Computed values

r²SCAN run on PtAgIrAu3 (P4mm) (remark: doubtful: it includes the strain energy of another functional's geometry) finished: energy of mixing from PtAg2Au3 and PtIr2Au3 in the P4mm structure = 74.39 meV/atom